DFT (r2SCAN) predicts that Ca2Au3Zn4In in P-4m2 (remark: metallic, and in good metals electrons carry most of the heat) has a K/μ of 5.01, a v$_{l}$ of 3.34 km s⁻¹, a transverse elastic wave velocity v$_{t}$ of 1.33 km s⁻¹, a mean sound velocity v$_{m}$ of 1.50 km s⁻¹, a characteristic Debye temperature Θ of 164 K and a minimum lattice thermal conductivity of 0.45 W/m-K.

r2SCAN+rVV10 predicts that V3Te4 in P63/m (remark: metallic, and in good metals electrons carry most of the heat) has a K/μ of 1.39, a v$_{l}$ of 3.53 km s⁻¹, a transverse elastic wave velocity v$_{t}$ of 2.14 km s⁻¹, a mean sound velocity v$_{m}$ of 2.36 km s⁻¹, a characteristic Debye temperature Θ of 238 K and a minimum lattice thermal conductivity of 0.49 W/m-K.

r2SCAN+U gives AgV2(PO4)(P2O7) in C2/c a K/μ of 2.14, a v$_{l}$ of 6.59 km s⁻¹, a transverse elastic wave velocity v$_{t}$ of 3.54 km s⁻¹, a mean sound velocity v$_{m}$ of 3.95 km s⁻¹, a characteristic Debye temperature Θ of 519 K and a minimum lattice thermal conductivity of 1.5 W/m-K.

DFT (r2SCAN) gives orthorhombic ScMoAl in Amm2 (remark: metallic, and in good metals electrons carry most of the heat) a K/μ of 2.11, a v$_{l}$ of 6.30 km s⁻¹, a transverse elastic wave velocity v$_{t}$ of 3.39 km s⁻¹, a mean sound velocity v$_{m}$ of 3.79 km s⁻¹, a characteristic Debye temperature Θ of 431 K and a minimum lattice thermal conductivity of 1.1 W/m-K.

DFT (r2SCAN) gives rhombohedral YZnPO in R$\bar{3}$m a K/μ of 1.75, a v$_{l}$ of 6.12 km s⁻¹, a transverse elastic wave velocity v$_{t}$ of 3.49 km s⁻¹, a mean sound velocity v$_{m}$ of 3.87 km s⁻¹, a characteristic Debye temperature Θ of 454 K and a minimum lattice thermal conductivity of 1.1 W/m-K.

DFT (r2SCAN) gives orthorhombic La$_{3}$Cu$_{2}$In$_{9}$ in Immm (remark: metallic, and in good metals electrons carry most of the heat) a K/μ of 1.96, a v$_{l}$ of 3.73 km s⁻¹, a transverse elastic wave velocity v$_{t}$ of 2.05 km s⁻¹, a mean sound velocity v$_{m}$ of 2.29 km s⁻¹, a characteristic Debye temperature Θ of 234 K and a minimum lattice thermal conductivity of 0.51 W/m-K.

DFT (r2SCAN) gives cubic Zr$_{4}$Ir$_{7}$Ga$_{6}$ in Im$\bar{3}$m (remark: metallic, and in good metals electrons carry most of the heat) a K/μ of 2.04, a v$_{l}$ of 5.12 km s⁻¹, a transverse elastic wave velocity v$_{t}$ of 2.79 km s⁻¹, a mean sound velocity v$_{m}$ of 3.11 km s⁻¹, a characteristic Debye temperature Θ of 366 K and a minimum lattice thermal conductivity of 0.93 W/m-K.

r2SCAN+rVV10 predicts that monoclinic C$_{13}$H$_{13}$CuN$_{3}$O$_{3}$ in P2$_{1}$ has a K/μ of 2.21, a v$_{l}$ of 3.56 km s⁻¹, a transverse elastic wave velocity v$_{t}$ of 1.89 km s⁻¹, a mean sound velocity v$_{m}$ of 2.12 km s⁻¹, a characteristic Debye temperature Θ of 294 K and a minimum lattice thermal conductivity of 0.89 W/m-K.

r2SCAN+U gives Co2FeSnO6 in R3 a K/μ of 2.22, a v$_{l}$ of 7.14 km s⁻¹, a transverse elastic wave velocity v$_{t}$ of 3.79 km s⁻¹, a mean sound velocity v$_{m}$ of 4.23 km s⁻¹, a characteristic Debye temperature Θ of 579 K and a minimum lattice thermal conductivity of 1.7 W/m-K.

DFT (r2SCAN) gives hexagonal calcium monophosphide in P$\bar{6}$m2 a K/μ of 1.55, a v$_{l}$ of 6.39 km s⁻¹, a transverse elastic wave velocity v$_{t}$ of 3.76 km s⁻¹, a mean sound velocity v$_{m}$ of 4.17 km s⁻¹, a characteristic Debye temperature Θ of 429 K and a minimum lattice thermal conductivity of 0.92 W/m-K.

r2SCAN+rVV10 predicts that triclinic C$_{14}$H$_{14}$Cl$_{2}$CuN$_{2}$O$_{2}$ in P$\bar{1}$ has a K/μ of 2.34, a v$_{l}$ of 3.51 km s⁻¹, a transverse elastic wave velocity v$_{t}$ of 1.83 km s⁻¹, a mean sound velocity v$_{m}$ of 2.05 km s⁻¹, a characteristic Debye temperature Θ of 281 K and a minimum lattice thermal conductivity of 0.85 W/m-K.

DFT (r2SCAN) predicts that cubic ordered SrTa$_{0.5}$Nb$_{0.5}$O$_{3}$ in Fm$\bar{3}$m (remark: metallic, and in good metals electrons carry most of the heat) has a K/μ of 2.16, a v$_{l}$ of 6.74 km s⁻¹, a transverse elastic wave velocity v$_{t}$ of 3.61 km s⁻¹, a mean sound velocity v$_{m}$ of 4.03 km s⁻¹, a characteristic Debye temperature Θ of 508 K and a minimum lattice thermal conductivity of 1.4 W/m-K.

DFT (r2SCAN) predicts that rhombohedral La$_{5}$Y$_{3}$S$_{8}$ in R$\bar{3}$m (remark: metallic, and in good metals electrons carry most of the heat) has a K/μ of 2.06, a v$_{l}$ of 5.25 km s⁻¹, a transverse elastic wave velocity v$_{t}$ of 2.85 km s⁻¹, a mean sound velocity v$_{m}$ of 3.18 km s⁻¹, a characteristic Debye temperature Θ of 329 K and a minimum lattice thermal conductivity of 0.74 W/m-K.

DFT (r2SCAN) gives Cu2TmSi2 in I4/mmm (remark: metallic, and in good metals electrons carry most of the heat) a K/μ of 1.61, a v$_{l}$ of 5.54 km s⁻¹, a transverse elastic wave velocity v$_{t}$ of 3.23 km s⁻¹, a mean sound velocity v$_{m}$ of 3.58 km s⁻¹, a characteristic Debye temperature Θ of 430 K and a minimum lattice thermal conductivity of 1.1 W/m-K.

DFT (r2SCAN) predicts that rhombohedral Hf$_{4}$C$_{2}$Bi in R$\bar{3}$m (remark: metallic, and in good metals electrons carry most of the heat) has a K/μ of 2.32, a v$_{l}$ of 4.10 km s⁻¹, a transverse elastic wave velocity v$_{t}$ of 2.15 km s⁻¹, a mean sound velocity v$_{m}$ of 2.40 km s⁻¹, a characteristic Debye temperature Θ of 275 K and a minimum lattice thermal conductivity of 0.69 W/m-K.

DFT (r2SCAN) predicts that trigonal LiYbCu$_{2}$P$_{2}$ in P$\bar{3}$m1 (remark: metallic, and in good metals electrons carry most of the heat) has a K/μ of 1.58, a v$_{l}$ of 4.96 km s⁻¹, a transverse elastic wave velocity v$_{t}$ of 2.90 km s⁻¹, a mean sound velocity v$_{m}$ of 3.22 km s⁻¹, a characteristic Debye temperature Θ of 391 K and a minimum lattice thermal conductivity of 1.0 W/m-K.